## I substituting for N in free-standing single-layer h-BN
r2SCAN+rVV10 + SOC results
remark: such values missed their lab check
transition level ε(1+/2+) measured from the VBM: -1.11 eV
(+2/+1) transition level referenced to vacuum: -7.15 eV
transition level ε(0/1+) measured from the VBM: -0.14 eV
(+1/0) transition level referenced to vacuum: -6.18 eV
transition level ε(1-/0) measured from the VBM: 4.61 eV
(0/-1) transition level referenced to vacuum: -1.43 eV

## thermal-mode ALD Mo on Mo(110) (precursor: MoO<sub>2</sub>Br<sub>2</sub>, co-reactant: H<sub>2</sub>O), doses: 10 Pa for 2 s then 100 Pa for 10 s, with 5 s purges
a mean-field microkinetic model on RPBE//rev-vdW-DF2 (worse than guessing on published processes) results
remark: this model missed its lab check; saturation is unsure, as dense layers rebuild the surface; no growth of Mo, with solid Mo4O11 favoured; that may be false, as this functional puts deposition too far uphill
net Mo loading per cycle at T = 300 °C: 0.00 atoms/nm²
net Mo loading per cycle at T = 400 °C: 0.00 atoms/nm²

## homogeneous gas reaction SiH<sub>2</sub>Cl<sub>2</sub> + SiCl<sub>3</sub> → SiH<sub>2</sub>Cl + SiCl<sub>4</sub> (abstraction route)
PBE0-D3(BJ)//ωB97X-D3(BJ) results
heat of reaction ΔH at 298 K: 6.8 kJ/mol

## H<sub>3</sub>O⁺-assisted cleavage of the Si–O bond by H<sub>3</sub>PO<sub>4</sub> in water for the Si(OH)<sub>2</sub>F-OSi(OH)<sub>3</sub> cluster model of SiO<sub>2</sub>, reactants plus 3 explicit H2O, preformed etchant complex conc. 1 M, associative mechanism
LC-ωPBE-D3(BJ)/SMD//B3LYP-D4 results
remark: this method missed its lab check
effective activation Gibbs energy at 25 °C (maximum rise above the lowest preceding minimum, reactants included): 51.0 kJ/mol
log₁₀(k<sub>TST</sub>/s⁻¹) per bond (25 °C, [preassociated etchant] = 1 M): 3.9